DFT results

- Ta2WCu (space group P4/mmm), (110) surface, 4.6 Å film: HSE03 workfunction 4.58 eV
- Pt-Al compound Pt₅Al (space group Cmmm), (0 1 0) facet, 17.5 Å thick: PBEsol mean density of states in a window of roughly ±0.2 eV centred on EF 0.765 states/eV per atom
- AlBiS2 (space group R-3m), (11-20) surface, 5.2 Å film: HSE06 conduction band minimum below the vacuum level 4.93 eV
- MgZn2-type KAg₂, Hf dopant on a K site (Hf_K), 1 out of 12: HSE06 (remark: doubtful) energy of substitution 2.16 eV
- PbCd₂Hg₂Se₅ (lead cadmium mercury selenide) (space group P1), neutral Cd vacancy (V_Cd) (site 2 of 2), 30-atom supercell, referenced to the pure elements: AM05 (remark: doubtful: it includes the strain energy of another functional's geometry) formation energy E_f 2.11 eV
- MgLa2Pt3Zn4 (space group C222): r²SCAN a 5.787 Å, cell parameter along the b axis 5.793 Å, c 11.76 Å
- KIrS₂ (potassium iridium sulfide) (space group P3̄m1): optB88-vdW electron band mass 0.44 m0
- Sc-Zr-Ru compound ScZr₅Ru₄ (space group P4/mmm), (1 0 1) facet, 12.7 Å thick: r²SCAN average nearest-neighbor distance 2.745 Å, film thickness t from the outermost nuclear positions 11.97 Å, shortest interatomic distance 2.484 Å